Relaxed structures from a DFT study of In on Si's site at the Si core of the Frank partial of vacancy type in SiC (P63mc)

They can include metastable forms and reference structures, such as a clean host or a free molecule. Learned potentials proposed many of the starting structures, and made any amorphous part.

The defect in the perfect supercell (C384InSi383, net moment 1 μB), relaxed in r2SCAN:
768
Lattice="15.992 -20.1532 0 15.992 20.1532 0 0 0 12.3107" pbc="T T T"
C 10.661 -13.226 0
C 15.992 -13.22 -0.001
Si 14.214 -12.592 0
Si 19.547 -12.592 -0.001
C 8.886 -10.703 -0.001
C 14.215 -10.698 0
C 19.546 -10.698 0
Si 10.662 -10.077 0
Si 15.992 -10.075 0
Si 21.323 -10.077 0
C 10.664 -8.189 -0.001
C 15.993 -8.187 0
C 21.322 -8.188 0
Si 12.44 -7.558 0
Si 17.769 -7.557 0
Si 23.098 -7.558 0
C 12.442 -5.663 -0.001
C 17.769 -5.662 0
C 23.098 -5.664 0.001
Si 5.346 -5.046 -0.001
Si 10.666 -5.04 -0.001
Si 15.993 -5.039 0
Si 21.321 -5.039 0
Si 26.65 -5.04 0
C 10.669 -3.152 -0.001
C 15.993 -3.151 0
C 21.32 -3.151 0
C 26.645 -3.151 0
Si 14.217 -2.52 0
Si 19.544 -2.52 0
Si 24.87 -2.519 0.001
C 3.558 -0.625 0.004
C 8.888 -0.626 -0.001
C 14.216 -0.625 0
C 19.545 -0.625 0
C 24.873 -0.625 0
Si 5.334 0 0
Si 10.664 -0.002 -0.001
Si 15.992 -0.002 0
Si 21.321 -0.001 0
Si 26.65 0 0
C 5.335 1.891 0
C 10.663 1.887 0
C 15.992 1.886 0
C 21.322 1.887 0
C 26.652 1.889 0
Si 7.111 2.52 -0.001
Si 12.439 2.517 0
Si 17.769 2.517 0
Si 23.099 2.518 0
Si 28.429 2.521 0
C 7.11 4.415 -0.001
C 12.439 4.411 0
C 17.769 4.411 0
C 23.099 4.412 0
C 28.43 4.417 -0.001
Si 10.662 5.035 0
Si 15.992 5.034 0
Si 21.323 5.035 0
Si 26.653 5.038 0
C 10.661 6.924 0
C 15.992 6.922 0
C 21.323 6.923 0
Si 8.884 7.556 0
Si 14.215 7.553 0
Si 19.546 7.553 0
Si 24.877 7.556 0
C 14.215 9.447 0
C 19.547 9.447 0
C 8.883 9.451 0
Si 10.66 10.072 0
Si 15.993 10.069 0
C 10.659 11.962 0
Si 12.436 12.59 0
Si 17.772 12.591 0
C 12.435 14.486 -0.001
C 17.771 14.485 0
Si 15.101 -17.617 1.539
C 15.101 -15.726 1.539
Si 13.325 -15.11 1.539
Si 18.66 -15.108 1.539
C 13.325 -13.222 1.539
C 18.658 -13.22 1.539
Si 11.549 -12.594 1.539
Si 16.881 -12.591 1.539
C 11.55 -10.7 1.539
C 16.881 -10.697 1.539
C 22.211 -10.7 1.539
Si 7.998 -10.08 1.539
Si 13.327 -10.076 1.539
Si 18.657 -10.075 1.539
C 8 -8.193 1.539
C 13.328 -8.188 1.539
C 18.657 -8.187 1.539
C 23.987 -8.189 1.539
Si 9.776 -7.559 1.539
Si 15.104 -7.557 1.539
Si 20.434 -7.557 1.539
Si 25.763 -7.56 1.539
C 9.78 -5.665 1.539
C 15.105 -5.662 1.539
C 20.433 -5.663 1.539
C 25.763 -5.665 1.539
Si 8.004 -5.043 1.538
Si 13.329 -5.039 1.539
Si 18.657 -5.039 1.539
Si 23.985 -5.04 1.539
C 2.887 -3.237 1.536
C 8.011 -3.154 1.538
C 13.33 -3.151 1.539
C 18.657 -3.151 1.539
C 23.983 -3.151 1.539
C 29.312 -3.151 1.539
Si 6.237 -2.523 1.538
Si 11.554 -2.52 1.539
Si 16.881 -2.52 1.539
Si 22.207 -2.52 1.539
Si 27.535 -2.519 1.539
C 6.225 -0.626 1.538
C 11.552 -0.626 1.538
C 16.881 -0.625 1.539
C 22.209 -0.625 1.539
C 27.539 -0.624 1.539
C 0.887 -0.393 1.538
Si 2.674 0.047 1.538
Si 8 -0.001 1.538
Si 13.328 -0.002 1.539
Si 18.657 -0.002 1.539
Si 23.985 -0.001 1.539
Si 29.318 -0.001 1.539
C 2.686 1.93 1.538
C 7.999 1.888 1.538
C 13.328 1.886 1.539
C 18.657 1.886 1.539
C 23.987 1.888 1.539
C 29.319 1.89 1.539
Si 4.454 2.538 1.538
Si 9.774 2.518 1.539
Si 15.104 2.517 1.539
Si 20.434 2.518 1.539
Si 25.764 2.519 1.539
C 4.45 4.429 1.538
C 9.774 4.412 1.539
C 15.104 4.411 1.539
C 20.434 4.412 1.539
C 25.765 4.414 1.539
Si 7.997 5.037 1.539
Si 13.327 5.035 1.539
Si 18.658 5.035 1.539
Si 23.988 5.036 1.539
C 7.996 6.926 1.539
C 13.326 6.923 1.539
C 18.658 6.923 1.539
C 23.989 6.924 1.539
Si 6.22 7.559 1.539
Si 11.549 7.554 1.539
Si 16.881 7.553 1.539
Si 22.212 7.554 1.539
C 11.549 9.449 1.539
C 16.881 9.447 1.539
C 22.213 9.447 1.539
Si 7.995 10.075 1.539
Si 13.326 10.07 1.539
Si 18.659 10.071 1.539
C 13.324 11.959 1.539
C 18.662 11.958 1.539
Si 15.101 12.588 1.539
Si 20.45 12.576 1.539
C 15.1 14.483 1.539
C 20.468 14.452 1.538
Si 13.325 15.112 1.539
Si 18.7 15.087 1.539
In 16.893 17.646 1.542
Si 15.984 -20.103 3.082
C 15.98 -18.223 3.095
Si 17.769 -17.619 3.078
C 17.769 -15.726 3.079
Si 15.991 -15.107 3.079
C 10.661 -13.226 3.078
C 15.992 -13.22 3.078
C 21.324 -13.222 3.079
Si 14.214 -12.592 3.078
Si 19.547 -12.592 3.078
C 8.886 -10.703 3.078
C 14.215 -10.698 3.078
C 19.546 -10.698 3.078
Si 10.662 -10.077 3.078
Si 15.992 -10.075 3.078
Si 21.323 -10.077 3.078
C 10.664 -8.189 3.078
C 15.993 -8.187 3.078
C 21.322 -8.188 3.078
Si 7.113 -7.563 3.079
Si 12.44 -7.558 3.078
Si 17.769 -7.557 3.078
Si 23.098 -7.558 3.078
C 7.12 -5.669 3.08
C 12.442 -5.663 3.078
C 17.769 -5.662 3.078
C 23.098 -5.664 3.078
Si 5.345 -5.047 3.077
Si 10.666 -5.04 3.078
Si 15.993 -5.039 3.078
Si 21.321 -5.039 3.078
Si 26.65 -5.04 3.079
C 5.375 -3.156 3.093
C 10.669 -3.152 3.078
C 15.993 -3.151 3.078
C 21.32 -3.151 3.077
C 26.645 -3.151 3.079
Si 3.601 -2.528 3.078
Si 8.893 -2.521 3.079
Si 14.217 -2.52 3.078
Si 19.544 -2.52 3.078
Si 24.87 -2.519 3.077
C 3.557 -0.625 3.072
C 8.888 -0.626 3.078
C 14.216 -0.625 3.077
C 19.545 -0.625 3.078
C 24.873 -0.625 3.078
C 30.206 -0.624 3.081
Si 5.334 0 3.076
Si 10.664 -0.002 3.078
Si 15.992 -0.002 3.078
Si 21.321 -0.001 3.078
Si 26.65 0 3.078
C 5.335 1.891 3.077
C 10.663 1.887 3.078
C 15.992 1.886 3.078
C 21.322 1.887 3.078
C 26.652 1.889 3.078
Si 7.111 2.52 3.078
Si 12.439 2.517 3.078
Si 17.769 2.517 3.078
Si 23.099 2.518 3.078
Si 28.429 2.521 3.078
C 7.11 4.415 3.078
C 12.439 4.411 3.078
C 17.769 4.411 3.078
C 23.099 4.412 3.078
C 28.43 4.417 3.078
Si 5.334 5.043 3.079
Si 10.662 5.035 3.078
Si 15.992 5.034 3.078
Si 21.323 5.035 3.078
Si 26.653 5.038 3.078
C 10.661 6.924 3.077
C 15.992 6.922 3.078
C 21.323 6.923 3.078
Si 8.884 7.556 3.078
Si 14.215 7.553 3.078
Si 19.546 7.553 3.078
Si 24.877 7.556 3.078
C 14.215 9.447 3.078
C 19.547 9.447 3.078
C 8.883 9.451 3.078
Si 10.66 10.072 3.078
Si 15.992 10.07 3.078
Si 21.326 10.068 3.08
C 10.659 11.962 3.078
C 15.991 11.958 3.08
C 21.33 11.953 3.082
Si 12.436 12.59 3.078
Si 17.771 12.591 3.078
C 12.435 14.486 3.079
C 17.77 14.486 3.077
Si 15.977 15.08 3.105
Si 14.181 17.63 3.109
C 15.866 16.911 3.273
Si 15.097 -17.613 4.625
C 15.099 -15.723 4.623
Si 13.324 -15.109 4.618
Si 18.658 -15.11 4.617
C 13.325 -13.222 4.617
C 18.658 -13.222 4.617
Si 11.549 -12.594 4.617
Si 16.881 -12.591 4.617
C 11.55 -10.7 4.617
C 16.881 -10.698 4.617
C 22.211 -10.7 4.617
Si 7.998 -10.08 4.617
Si 13.327 -10.076 4.617
Si 18.658 -10.075 4.617
C 8 -8.192 4.618
C 13.328 -8.188 4.617
C 18.657 -8.187 4.617
C 23.986 -8.19 4.617
Si 9.776 -7.559 4.617
Si 15.105 -7.557 4.616
Si 20.434 -7.557 4.616
Si 25.763 -7.56 4.617
C 9.78 -5.665 4.618
C 15.106 -5.663 4.617
C 20.433 -5.663 4.616
C 25.761 -5.665 4.617
Si 8.004 -5.041 4.618
Si 13.329 -5.039 4.617
Si 18.657 -5.039 4.616
Si 23.984 -5.04 4.617
C 2.668 -3.15 4.612
C 8.014 -3.152 4.622
C 13.331 -3.151 4.617
C 18.657 -3.151 4.616
C 23.982 -3.151 4.617
C 29.277 -3.156 4.642
Si 6.241 -2.52 4.624
Si 11.555 -2.52 4.617
Si 16.881 -2.52 4.616
Si 22.206 -2.52 4.616
Si 27.518 -2.519 4.626
C 0.885 -0.622 4.613
C 6.224 -0.624 4.617
C 11.552 -0.625 4.616
C 16.881 -0.625 4.616
C 22.209 -0.625 4.616
C 27.536 -0.624 4.618
Si 2.666 -0.002 4.611
Si 8 -0.001 4.617
Si 13.328 -0.002 4.616
Si 18.657 -0.002 4.616
Si 23.985 -0.001 4.617
Si 29.315 0.002 4.617
C 2.665 1.89 4.614
C 7.999 1.888 4.617
C 13.328 1.886 4.616
C 18.657 1.886 4.616
C 23.986 1.888 4.616
C 29.315 1.893 4.619
Si 4.443 2.52 4.615
Si 9.775 2.518 4.617
Si 15.104 2.517 4.616
Si 20.434 2.518 4.616
Si 25.763 2.519 4.616
C 4.443 4.416 4.616
C 9.774 4.413 4.617
C 15.104 4.411 4.616
C 20.434 4.412 4.616
C 25.764 4.414 4.616
Si 7.997 5.037 4.617
Si 13.327 5.034 4.616
Si 18.658 5.035 4.617
Si 23.988 5.036 4.616
C 7.996 6.926 4.617
C 13.326 6.923 4.616
C 18.658 6.923 4.617
C 23.989 6.924 4.617
Si 6.22 7.559 4.617
Si 11.549 7.553 4.617
Si 16.881 7.552 4.616
Si 22.212 7.554 4.617
C 11.547 9.446 4.617
C 16.882 9.446 4.617
C 22.214 9.447 4.618
Si 7.995 10.075 4.617
Si 13.323 10.066 4.617
Si 18.659 10.071 4.617
C 13.319 11.951 4.618
C 18.659 11.96 4.617
Si 15.096 12.573 4.626
Si 20.437 12.592 4.616
C 15.086 14.452 4.641
C 20.438 14.487 4.615
Si 13.317 15.107 4.624
Si 18.659 15.113 4.613
Si 16.876 17.633 4.643
Si 15.989 -20.15 6.153
C 15.989 -18.26 6.156
Si 17.768 -17.632 6.154
C 17.768 -15.736 6.155
Si 15.992 -15.108 6.157
C 10.661 -13.226 6.155
C 15.993 -13.221 6.156
C 21.323 -13.226 6.155
Si 14.215 -12.593 6.155
Si 19.546 -12.594 6.156
C 8.886 -10.703 6.156
C 14.216 -10.699 6.155
C 19.546 -10.699 6.155
Si 10.662 -10.077 6.156
Si 15.993 -10.075 6.155
Si 21.322 -10.077 6.155
C 10.664 -8.189 6.156
C 15.993 -8.187 6.155
C 21.322 -8.188 6.155
Si 7.11 -7.559 6.155
Si 12.44 -7.557 6.155
Si 17.769 -7.557 6.155
Si 23.098 -7.559 6.155
C 7.112 -5.664 6.155
C 12.442 -5.663 6.156
C 17.77 -5.662 6.155
C 23.096 -5.664 6.155
Si 5.334 -5.04 6.154
Si 10.666 -5.04 6.156
Si 15.993 -5.039 6.155
Si 21.32 -5.039 6.155
Si 26.644 -5.041 6.158
C 5.337 -3.151 6.155
C 10.67 -3.151 6.157
C 15.994 -3.151 6.155
C 21.318 -3.151 6.155
C 26.634 -3.153 6.162
Si 3.56 -2.519 6.152
Si 8.895 -2.52 6.158
Si 14.218 -2.52 6.155
Si 19.543 -2.519 6.155
Si 24.863 -2.519 6.158
C 3.555 -0.624 6.154
C 8.889 -0.625 6.156
C 14.217 -0.625 6.155
C 19.544 -0.625 6.155
C 24.871 -0.625 6.156
C 30.204 -0.624 6.156
Si 5.333 0 6.154
Si 10.664 -0.001 6.155
Si 15.993 -0.002 6.155
Si 21.32 -0.001 6.155
Si 26.648 0.001 6.156
C 5.331 1.889 6.155
C 10.663 1.887 6.155
C 15.993 1.886 6.155
C 21.322 1.887 6.155
C 26.65 1.889 6.156
Si 7.109 2.519 6.155
Si 12.44 2.517 6.155
Si 17.769 2.517 6.155
Si 23.098 2.518 6.155
Si 28.426 2.522 6.156
C 7.108 4.414 6.155
C 12.439 4.411 6.155
C 17.769 4.411 6.155
C 23.099 4.413 6.155
C 28.428 4.416 6.156
Si 5.331 5.038 6.155
Si 10.662 5.035 6.155
Si 15.992 5.034 6.155
Si 21.322 5.035 6.155
Si 26.652 5.039 6.155
C 10.661 6.923 6.156
C 15.992 6.922 6.155
C 21.323 6.923 6.156
Si 8.884 7.555 6.155
Si 14.215 7.552 6.155
Si 19.546 7.554 6.155
Si 24.877 7.556 6.155
C 8.883 9.45 6.156
C 14.215 9.445 6.156
C 19.547 9.448 6.155
Si 10.659 10.071 6.156
Si 15.994 10.065 6.157
Si 21.324 10.073 6.155
C 10.657 11.96 6.156
C 15.994 11.951 6.16
C 21.325 11.962 6.155
Si 12.433 12.587 6.157
Si 17.77 12.59 6.155
C 12.427 14.482 6.16
C 17.769 14.487 6.155
Si 15.99 15.104 6.159
C 15.982 16.995 6.182
Si 14.204 17.634 6.16
Si 15.102 -17.63 7.694
C 15.102 -15.735 7.694
Si 13.325 -15.113 7.694
Si 18.657 -15.114 7.694
C 13.327 -13.224 7.694
C 18.658 -13.224 7.694
Si 11.55 -12.595 7.694
Si 16.882 -12.591 7.694
C 11.551 -10.701 7.694
C 16.882 -10.697 7.694
C 22.21 -10.701 7.694
Si 7.997 -10.079 7.694
Si 13.328 -10.076 7.694
Si 18.658 -10.075 7.694
C 7.998 -8.19 7.694
C 13.329 -8.188 7.694
C 18.657 -8.187 7.694
C 23.985 -8.191 7.694
Si 9.775 -7.558 7.694
Si 15.105 -7.557 7.694
Si 20.434 -7.557 7.694
Si 25.76 -7.562 7.694
C 9.777 -5.663 7.694
C 15.106 -5.662 7.694
C 20.433 -5.663 7.694
C 25.756 -5.667 7.695
Si 8 -5.04 7.694
Si 13.33 -5.039 7.694
Si 18.657 -5.039 7.694
Si 23.981 -5.04 7.694
C 2.669 -3.15 7.694
C 8.002 -3.151 7.694
C 13.332 -3.151 7.694
C 18.657 -3.15 7.694
C 23.975 -3.152 7.695
C 29.306 -3.155 7.695
Si 6.224 -2.52 7.693
Si 11.557 -2.52 7.694
Si 16.881 -2.52 7.694
Si 22.203 -2.519 7.694
Si 27.529 -2.52 7.695
C 0.889 -0.622 7.694
C 6.222 -0.625 7.694
C 11.553 -0.625 7.694
C 16.881 -0.625 7.694
C 22.207 -0.625 7.694
C 27.538 -0.625 7.694
Si 2.668 0.001 7.694
Si 7.999 -0.001 7.694
Si 13.329 -0.002 7.694
Si 18.657 -0.002 7.694
Si 23.983 0 7.694
Si 29.315 0.001 7.694
C 2.665 1.89 7.694
C 7.997 1.887 7.694
C 13.328 1.886 7.694
C 18.657 1.886 7.694
C 23.985 1.888 7.694
C 29.316 1.89 7.694
Si 4.443 2.52 7.694
Si 9.774 2.518 7.694
Si 15.104 2.517 7.694
Si 20.434 2.517 7.694
Si 25.762 2.52 7.694
C 4.442 4.415 7.694
C 9.773 4.412 7.694
C 15.104 4.411 7.694
C 20.434 4.411 7.694
C 25.763 4.414 7.694
Si 7.996 5.036 7.694
Si 13.327 5.034 7.694
Si 18.658 5.034 7.694
Si 23.987 5.037 7.694
C 7.996 6.925 7.694
C 13.326 6.922 7.694
C 18.659 6.922 7.694
C 23.988 6.925 7.694
Si 6.219 7.557 7.694
Si 11.549 7.553 7.694
Si 16.882 7.551 7.694
Si 22.211 7.555 7.694
C 11.549 9.448 7.694
C 16.883 9.443 7.694
C 22.212 9.45 7.694
Si 7.994 10.074 7.694
Si 13.326 10.068 7.694
Si 18.659 10.072 7.694
C 13.324 11.957 7.694
C 18.659 11.961 7.694
Si 15.101 12.584 7.695
Si 20.436 12.594 7.694
C 15.098 14.479 7.695
C 20.436 14.489 7.694
Si 13.321 15.108 7.695
Si 18.659 15.112 7.694
Si 16.888 17.639 7.694
Si 15.99 -20.149 9.234
C 15.99 -18.26 9.232
Si 17.768 -17.632 9.233
C 17.768 -15.736 9.233
Si 15.992 -15.108 9.23
C 10.661 -13.226 9.233
C 15.993 -13.221 9.231
C 21.323 -13.226 9.233
Si 14.215 -12.593 9.232
Si 19.546 -12.593 9.232
C 8.886 -10.703 9.232
C 14.216 -10.699 9.233
C 19.546 -10.699 9.233
Si 10.662 -10.077 9.232
Si 15.993 -10.075 9.233
Si 21.322 -10.077 9.233
C 10.664 -8.189 9.232
C 15.993 -8.187 9.233
C 21.321 -8.188 9.233
Si 7.11 -7.559 9.233
Si 12.44 -7.557 9.232
Si 17.769 -7.557 9.233
Si 23.097 -7.559 9.233
C 7.112 -5.664 9.232
C 12.442 -5.663 9.232
C 17.77 -5.662 9.233
C 23.096 -5.664 9.234
Si 5.334 -5.04 9.233
Si 10.666 -5.04 9.232
Si 15.993 -5.039 9.233
Si 21.32 -5.039 9.233
Si 26.644 -5.042 9.231
C 5.338 -3.151 9.232
C 10.67 -3.151 9.231
C 15.994 -3.151 9.233
C 21.318 -3.151 9.234
C 26.635 -3.153 9.227
Si 3.56 -2.519 9.234
Si 8.895 -2.52 9.229
Si 14.218 -2.52 9.233
Si 19.543 -2.519 9.233
Si 24.864 -2.519 9.231
C 3.556 -0.624 9.233
C 8.889 -0.625 9.232
C 14.217 -0.625 9.233
C 19.544 -0.625 9.233
C 24.871 -0.625 9.232
C 30.204 -0.624 9.232
Si 5.334 0 9.233
Si 10.664 -0.001 9.232
Si 15.993 -0.002 9.233
Si 21.32 -0.001 9.233
Si 26.648 0.001 9.232
C 5.332 1.889 9.233
C 10.663 1.887 9.232
C 15.993 1.886 9.233
C 21.322 1.887 9.233
C 26.65 1.889 9.232
Si 7.109 2.519 9.233
Si 12.44 2.517 9.233
Si 17.769 2.517 9.233
Si 23.098 2.518 9.233
Si 28.426 2.522 9.232
C 7.108 4.414 9.233
C 12.439 4.411 9.233
C 17.769 4.411 9.233
C 23.099 4.413 9.233
C 28.428 4.416 9.232
Si 5.331 5.038 9.233
Si 10.662 5.035 9.233
Si 15.992 5.034 9.233
Si 21.322 5.035 9.233
Si 26.652 5.039 9.232
C 10.661 6.923 9.233
C 15.992 6.922 9.233
C 21.323 6.923 9.233
Si 8.884 7.555 9.233
Si 14.215 7.552 9.233
Si 19.547 7.554 9.233
Si 24.877 7.556 9.232
C 8.883 9.45 9.233
C 14.215 9.445 9.233
C 19.547 9.448 9.233
Si 10.659 10.071 9.233
Si 15.994 10.065 9.232
Si 21.325 10.073 9.233
C 10.657 11.96 9.233
C 15.994 11.951 9.229
C 21.325 11.962 9.232
Si 12.433 12.587 9.232
Si 17.77 12.59 9.233
C 12.427 14.482 9.229
C 17.769 14.487 9.233
Si 15.99 15.104 9.229
C 15.982 16.995 9.207
Si 14.205 17.634 9.229
C 29.278 -3.157 10.748
C 15.086 14.453 10.748
Si 16.879 17.635 10.744
Si 15.097 -17.612 10.763
C 15.099 -15.723 10.765
Si 13.324 -15.108 10.77
Si 18.658 -15.11 10.771
C 13.325 -13.221 10.771
C 18.658 -13.222 10.771
Si 11.549 -12.594 10.771
Si 16.881 -12.591 10.771
C 11.55 -10.7 10.771
C 16.881 -10.698 10.771
C 22.211 -10.7 10.771
Si 7.998 -10.08 10.771
Si 13.327 -10.076 10.771
Si 18.658 -10.075 10.771
C 8 -8.192 10.77
C 13.328 -8.188 10.771
C 18.657 -8.187 10.772
C 23.986 -8.19 10.772
Si 9.776 -7.559 10.771
Si 15.105 -7.557 10.772
Si 20.434 -7.557 10.772
Si 25.762 -7.56 10.772
C 9.78 -5.665 10.77
C 15.106 -5.663 10.772
C 20.433 -5.663 10.772
C 25.761 -5.665 10.772
Si 8.005 -5.041 10.77
Si 13.329 -5.039 10.771
Si 18.657 -5.039 10.772
Si 23.984 -5.04 10.772
C 2.669 -3.15 10.774
C 8.015 -3.152 10.765
C 13.331 -3.151 10.771
C 18.656 -3.151 10.772
C 23.982 -3.151 10.772
Si 6.242 -2.521 10.763
Si 11.555 -2.52 10.771
Si 16.881 -2.52 10.772
Si 22.206 -2.52 10.772
Si 27.518 -2.519 10.764
C 0.885 -0.622 10.775
C 6.225 -0.624 10.77
C 11.552 -0.625 10.771
C 16.881 -0.625 10.772
C 22.209 -0.625 10.772
C 27.536 -0.624 10.77
Si 2.667 -0.001 10.776
Si 8 -0.001 10.771
Si 13.328 -0.002 10.772
Si 18.657 -0.002 10.772
Si 23.985 -0.001 10.772
Si 29.315 0.003 10.771
C 2.665 1.89 10.773
C 7.999 1.888 10.771
C 13.328 1.886 10.772
C 18.657 1.886 10.772
C 23.986 1.888 10.772
C 29.315 1.893 10.769
Si 4.443 2.521 10.773
Si 9.775 2.518 10.771
Si 15.104 2.517 10.772
Si 20.434 2.518 10.772
Si 25.763 2.519 10.772
C 4.443 4.417 10.772
C 9.774 4.413 10.771
C 15.104 4.411 10.772
C 20.434 4.412 10.772
C 25.764 4.414 10.772
Si 7.997 5.037 10.771
Si 13.327 5.034 10.772
Si 18.658 5.035 10.772
Si 23.988 5.036 10.772
C 7.996 6.926 10.771
C 13.326 6.923 10.772
C 18.658 6.923 10.772
C 23.989 6.924 10.771
Si 6.22 7.559 10.771
Si 11.549 7.553 10.772
Si 16.881 7.552 10.772
Si 22.212 7.554 10.771
C 11.547 9.446 10.772
C 16.882 9.446 10.772
C 22.214 9.447 10.77
Si 7.995 10.075 10.772
Si 13.323 10.066 10.772
Si 18.659 10.071 10.772
C 13.319 11.952 10.771
C 18.659 11.96 10.771
Si 15.096 12.572 10.763
Si 20.437 12.592 10.772
C 20.439 14.487 10.773
Si 13.317 15.106 10.765
Si 18.66 15.112 10.774
C 15.866 16.91 12.11
Si 15.985 -20.102 12.306
C 15.98 -18.222 12.292
Si 17.769 -17.618 12.309
C 17.769 -15.726 12.309
Si 15.991 -15.107 12.308
C 21.324 -13.222 12.309
Si 7.113 -7.563 12.309
C 7.121 -5.669 12.308
C 5.376 -3.156 12.293
Si 3.603 -2.528 12.309
Si 8.893 -2.521 12.309
C 30.207 -0.623 12.308
Si 5.334 5.043 12.309
Si 21.326 10.068 12.308
C 15.991 11.958 12.309
C 21.33 11.953 12.306
Si 15.978 15.078 12.286
Si 14.18 17.631 12.283
